Calculated properties

Mg2Zn5STe6 in R3m was studied in PET-OMat-S (machine-learned potential), where its Hill shear modulus equals 17.34 GPa, its Young's modulus (Voigt–Reuss–Hill average) equals 45.49 GPa, its stiffness matrix element C11 equals 65.15 GPa, its stiffness matrix element C12 equals 29.28 GPa, its stiffness matrix element C13 equals 23.67 GPa and its stiffness matrix element C33 equals 79.50 GPa.

Within SevenNet-l3i5+D3(BJ) (machine-learned potential), Rb2CaZnF6 in Fm-3m is found to have a lowest optical phonon frequency at Γ (imaginary shown as negative) of 57.81 cm^-1.

Within r2SCAN, ordered MgS0.5Se0.5 in R-3m, No. 166 ((0001) plane strained biaxially by +1%) is found to have an out-of-plane strain ε⊥ for the (0001) orientation of -0.509 %.

Within N12, Cd3Hg2S4Te in Imm2, No. 44 (remark: without LO-TO splitting) is found to have a highest Γ-point phonon frequency of 270 cm^-1.

Within SevenNet-0 (machine-learned potential), Mg3CdO4 in P-43m is found to have a lowest optical phonon frequency at Γ (imaginary shown as negative) of 135.5 cm^-1.

AlB5P5As in Pm, No. 6 (uniaxial [010] strain of -1%) was studied in PBEsol, where its lowest optical phonon frequency at Γ (imaginary shown as negative) equals 59.45 cm^-1.

V2W in I4/mmm, No. 139 (using the Nb2W cell parameters) was studied in LDA, where its density of electronic states g(E) within roughly 0.2 eV on either side of the Fermi level equals 1.430 states/eV per atom and its mean Fermi velocity ⟨vF⟩ equals 3.189 10⁵ m/s.

BaAuO2 in P63/mmc, No. 194 was studied in MACE-MPA-0 (machine-learned potential) (remark: without LO-TO splitting), where its highest Γ-point phonon frequency equals 650 cm^-1.

Within SevenNet-0 (machine-learned potential), Sc2Zr2Ag in I4/mmm, No. 139 is found to have a bulk elastic modulus of 72 GPa.

BaCo2Sn2 in I4/mmm was studied in HSE06 (remark: doubtful: the cell isn't fully relaxed), where its average volume per atom equals 24.9 Å^3/atom.

V3In in Pm-3n, No. 223 was studied in PBEsol (remark: without LO-TO splitting), where its highest Γ-point phonon frequency equals 251 cm^-1.

Within PBEsol, double perovskite Sr2AlNbO6 is found to have a longitudinal acoustic velocity (polycrystalline average) of 7.724 km/s, an isotropic aggregate VS of 4.508 km/s and a Debye temperature from elastic constants of 655.3 K.

Within HSE06, Ru5Ni in P-6m2, No. 187 (at p = 20 GPa) (remark: without LO-TO splitting) is found to have a highest Γ-point phonon frequency of 304 cm^-1.

Sr2ZnO2I2 in C2/m, No. 12 was studied in HLE16, where its hole effective mass mh* harmonically averaged over directions equals 1.552 m_e.

Within HSE06, ordered Cs0.5Rb0.5S in Imm2, No. 44 is found to have an enthalpy of formation of -1.01 eV/atom.

B1 CdSe ((001) plane strained biaxially by -2%) was studied in PBEsol, where its ρλ perpendicular to the c-axis equals 34.75 10⁻¹⁶ Ω m², its out-of-plane (c-axis) ρλ product equals 108.8 10⁻¹⁶ Ω m², its energy difference ΔE with respect to the unstrained lattice equals 7.731 meV atom⁻¹ and its half-trace of the in-plane stress tensor (compression negative) equals -3.052 GPa.

Within r2SCAN, Hf4C2AsSe in P-6m2, No. 187 is found to have a phonon resistivity ρph perpendicular to c at room temperature of 21.26 μΩ-cm, a phonon-limited electrical resistivity ρc at room temperature of 55.86 μΩ-cm, an EPC constant λ of 0.362 and a mean free path le of conduction electrons at room temperature of 7.327 nm.

Ti4Pt4In2BiSb in I-4, No. 82 was studied in HSE06, where its ρ equals 10.65 g/cm³, its ⟨dNN⟩ equals 2.653 Å, its lattice parameter a equals 6.197 Å, its unit-cell parameter c equals 12.44 Å, its average distance d_avg from Sb to the 4 nearest atoms equals 2.645 Å and its average distance d_avg from Bi to the 4 nearest atoms equals 2.715 Å.

Within PBEsol+SOC, Ti3Mn2Fe in P4/mmm (+1.5% biaxial strain in the (001) plane) is found to have a magnetic moment per atom of 0.20 μB/atom.

Within PBEsol, RuPt2Zn in P4/mmm, No. 123 is found to have an intrinsic resistivity at 300 K of 16.3 μΩ-cm.

Sn3Pb5 in P-43m was studied in r2SCAN, where its enthalpy of formation equals 0.13 eV/atom.

alpha-WP2 ((100) plane strained biaxially by +1.5%) was studied in r2SCAN+SOC, where its density of electronic states g(E) within roughly 0.2 eV on either side of the Fermi level equals 0.269 states/eV per atom.

Lu3CuO6 in P-1, No. 2 was studied in WC (remark: doubtful: it includes the strain energy of another functional's geometry), where its enthalpy of formation equals -2.90 eV/atom.

Within r2SCAN, Rb2MnCl4Br2 in I4/mmm, No. 139 is found to have an average volume per atom of 28.7 Å^3/atom.